Calculations on Sc2Rh4ZnIn (R-3m) with PBEsol yield a volume of 15.3 Å³ per atom.
With PBEsol, we obtain for TaTiSi$_{4}$ (P2/c, monoclinic) (under biaxial strain of +1.5% in the (100) plane) a volume of 14.4 Å³ per atom.